compound, symmetry, theory, average volume per atom [Å3/atom]
TaMnRh₂, P4/mmm, GGA-PBEsol, 13.9